Computed values

F7Na3Ti (Cm) | DFT-r2SCAN | distance to the next valence band: 0.18 eV
Cd2H2Mg3O6 (P-3m1) | r2SCAN+rVV10 | distance to the next valence band: 0.00 eV
C11H20N2O (P21) | r2SCAN+rVV10 | distance to the next valence band: 0.00 eV
CeFN (P4/nmm) | DFT-r2SCAN | distance to the next valence band: 0.81 eV